DFT results

formula & symmetry & functional & effective mass of electrons [m₀] \\
\hline
Br$_4$H$_2$NdU & P$\bar{6}$m2 & r2SCAN+rVV10 & 12.00 \\